{"compound": "W3MoGeSi7", "space_group": "Cm", "system": "+3.6% biaxial strain in the (001) plane, other dimensions held", "method": "r2SCAN meta-GGA", "mean distance to the closest neighbouring atom [angstrom]": 2.615, "shortest center-to-vertex distance in the W coordination polyhedron [angstrom]": 2.622, "longest center-to-vertex distance in the W coordination polyhedron [angstrom]": 2.742}